Calculations on [AuBr4]- in aqueous media (square planar, singlet) with B3LYP-D4/C-PCM with 12 explicit outer waters yield a mean length of the Au–Br bonds of 2.487 Å, a number of H-bonds donated by the solute to the outer waters of 0.00 and a total number of HBs accepted from the outer solvating waters of 4.